Computed values

BiZnK (#194) | HSE06 with spin-orbit coupling | band gap by HSE06 with spin-orbit coupling: 0.19 eV | topological band gap by HSE06: 0.19 eV